Calculated properties

Q: What does HSE06 give for the point defect Mg_i in wurtzite gallium mononitride (defect charge of +2)?
A: The distance from Mg to Ga (the 4th to 6th nearest Ga) is 2.56 Å and the stretching force constant between Mg and Ga (the 4th to 6th nearest Ga) is 5.3 eV/Å².